DFT results

We ran PBEsol on Cs2SnBrClI2 in C2/m and found that its volume is 43.0 Å³ per atom.